Simulation summary

Compound; Symmetry; Method; Remark; Formation energy [eV atom⁻¹]; experiment
Ta5C3P2; R-3m; r2SCAN; -; -0.81; -
GaBP2; P-4m2; r2SCAN; -; -0.27; -
In3SiSn4; Cmmm; AM05; doubtful: it includes the strain energy of another functional's geometry; 0.09; -
LaPt2SbAs; P4/nmm; HSE06; -; -1.14; -
In2Ga5P7; R3m; PBEsol; -; -0.32; -
W3Ta2MoAl2; Pm; LDA; doubtful: it includes the strain energy of another functional's geometry; -0.15; -
Nb2SiSTe; P3m1; PET-OMAD-S (machine-learned potential); doubtful: it includes the strain energy of another functional's geometry; -0.59; -
Sc3PBi2; P-3m1; r2SCAN; -; -1.09; -
C2H12Ga2N2; P21/c; PET-MAD-S 1.6+D3(BJ) (machine-learned potential); -; -0.09; -
ZrVCu2Pb4; P4mm; BLYP; -; 0.28; -
SrPd2B2; Fddd; PET-OMat-S (machine-learned potential); -; -0.22; -
cubic CaSiO3 perovskite; -; PBEsol; -; -2.96; CaSiO3 (wollastonite, P-1): formation enthalpy = -1631.5 kJ/mol (298 K, assessed for consistency with phase equilibria)
TiSn2VSe3S5; Pm; r2SCAN+D3(BJ); -; -0.80; -
Ba3Bi2O7; I4/mmm; MACE-MPA-0 (machine-learned potential); -; -2.10; -
ZrTaTi2V2Ru2; P-4m2; HSE06; -; -0.54; -
Zr3NiGa2Al3; P-62m; TM; doubtful: it includes the strain energy of another functional's geometry; -0.68; -